First-principles data

With r2SCAN+rVV10, we obtain for face-centered cubic Al(100) grown on tetragonal GeO2(100), lattice match 2 a shortest distance across of 1.78 Å and an interface dipole of -1.46 eV.